We ran HSE06 with spin-orbit coupling on BiAs (bismuth arsenide) (space group Fm-3m, no. 225) and found that its band gap by HSE06 with spin-orbit coupling is 0.12 eV and its topological band gap by HSE06 is 0.12 eV.
When Li₂BaGe (space group Pmmn, no. 59) is calculated with HSE06 with spin-orbit coupling, the band gap by HSE06 with spin-orbit coupling is 0.00 eV, the inversion energy by HSE06 (negative if inverted) is 0.63 eV and the topological band gap by HSE06 is 0.00 eV.
When NbNiTl (space group F-43m, no. 216) is calculated with HSE06 with spin-orbit coupling, the band gap by HSE06 with spin-orbit coupling is 0.17 eV and the inversion energy by HSE06 (negative if inverted) is -0.17 eV.
We ran HSE06 with spin-orbit coupling on PbSn₃Te₄ (space group Pm-3m, no. 221) and found that its band gap by HSE06 with spin-orbit coupling is 0.00 eV, its inversion energy by HSE06 (negative if inverted) is -0.44 eV and its topological band gap by HSE06 is 0.00 eV.